DFT results

According to DFT (r2SCAN), LiZr3N4 [I4/mmm] has a frequency shift per unit pressure of the highest Gamma-point phonon of 1.94 cm⁻¹ per GPa, a mode Grüneisen parameter of the highest-frequency zone-center phonon of 0.81, a pressure coefficient of the highest-frequency Raman mode of 1.10 cm⁻¹ per GPa, a min. mode Gruneisen parameter at Γ (wavenumbers over 50 cm⁻¹) of 0.48, a bulk modulus under hydrostatic pressure of 227 GPa and a highest Γ-point phonon frequency without LO–TO splitting of 543 cm^-1. At the hybrid DFT (HSE06) level, Cs2AgInCl6 double perovskite [Fm-3m] shows a formation energy from the elements of -1.53 eV per atom. At the DFT (r2SCAN) level, VO2F [Cc, #9] shows a mass density of 3.49 g/cm^3 and an E_coh of 5.40 eV per atom. At the DFT (r2SCAN) level, InAuTi6 [Fm-3m, #225] shows a formation energy from the elements of -0.23 eV per atom. According to DFT (r2SCAN), GaCoRh2 [P4/mmm, #123] has a highest magnetic moment on any atom of 2.30 Bohr magnetons, a magnetisation μ_0M of 0.69 T, an absolute spin polarisation at the Fermi level of 72 % and a min(E_non-FM) − E_FM of 88 meV per magnetic atom. At the r²SCAN+rVV10 level, WSrBa2O6 [R-3, #148] shows a total magnetic moment per atom of 0.00 μB/atom. According to DFT (r2SCAN), TiGaLiS4 [I-4, #82] has a total magnetic moment per atom of 0.00 μB/atom. At the DFT (r2SCAN) level, C2H [R-3m] shows an electronic contribution to the dielectric constant from r2SCAN of 4.11. At the DFT (r2SCAN) level, Zr3Ga2 [P4/mbm] shows a formation energy from the elements of -0.62 eV per atom. At the DFT (r2SCAN) level, Pt2TiLi [I4/mmm, #139] shows a spectral width of the hyperbolic region of 0.00 eV, a CIE 1976 a,b chroma of 6, a CIE 1976 lightness (L*) of 80, a redness (a*) of -2, a CIE b* of 6 and a minimum ħω_p over polarizations of 2.40 eV. At the perturbation theory (r²SCAN) level, TaCuRb2S4 [Fddd, #70] (temperature: 300, bands: hse06, carriers: holes, doping: 19) shows a high-frequency dielectric constant used as input to AMSET of 3.9. At the r²SCAN+rVV10 level, RbPtTl4Te2 [P4/mmm] shows a calculated E_gap of 0.00 eV. At the DD-r²SCANH with spin-orbit coupling level, CsNbMoO6 [Imma] shows a calculated E_gap of 3.85 eV. According to time-dependent LDA, BeS2 [Pa-3] has an energy of the dominant peak in the electron energy-loss spectrum from time-dependent DFT of 22.1 eV. According to r²SCAN+rVV10, MoK2O3Se [C2/m, #12] has a mean atomic volume of 20.8 Å^3/atom. According to r²SCAN+rVV10, Cs2CaCl4 [I4/mmm] has a formation energy from the elements of -2.58 eV per atom.